r2SCAN run on oxygen vacancy near the interface of (110)-oriented In0.5Ga0.5As with Al2O3, 4.2 Å into the amorphous Al2O3 from interface 2, the lower (110) face of In0.5Ga0.5As against Al2O3, at a site bonded to 3 Al (remark: one site in one model; one charge is only metastable; the same calculation in HSE06 missed its lab check) finished: ε(+1/0) − E_VBM, In0.5Ga0.5As = 0.30 eV